r²SCAN predicts that the (221) surface of Co₃Si (Cmcm, #63) has a surface energy of 2.14 J/m2.
r²SCAN predicts that the (0001) surface of Mn₃Pd (R-3m, #166) has a surface energy of 1.54 J/m2.
GGA-PBEsol predicts that the (10-12) surface of ZrNb₃Fe₈ (P3m1, #156) has a surface energy of 3.17 J/m2.
r²SCAN gives the (121) surface of yttrium monoaluminate perovskite a surface energy of 1.66 J/m2.
r²SCAN predicts that the (21-30) surface of TaFe₂ (P6₃/mmc, #194) has a surface energy of 3.01 J/m2.
r²SCAN predicts that the (001) surface of CuCoSe₂ (Cm, #8) has a surface energy of 0.31 J/m2.
Experimentally, B2O3 (phase not stated) has a mean surface energy of 0.096 J/m² (solid). r²SCAN predicts that the (100) surface of diboron trioxide (Cmc2₁, #36) has a surface energy of 0.50 J/m2.
r²SCAN predicts that the (211) surface of Cs₄(OCN)Cl₃ (I4mm, #107) has a surface energy of 0.15 J/m2.
r2SCAN+U predicts that the (10-14) surface of rhombohedral ferric fluoride has a surface energy of 0.82 J/m2.
r2SCAN+rVV10 gives the (110) surface of LiHg₂InS₄ (I-4, #82) a surface energy of 0.56 J/m2.
GGA-PBEsol gives the (001) surface of Th₄CoPd₁₄In (C2/m, #12) a surface energy of 1.45 J/m2.
r2SCAN+rVV10 predicts that the (110) surface of galena (PbS) (Fm-3m) has a surface energy of 0.47 J/m2.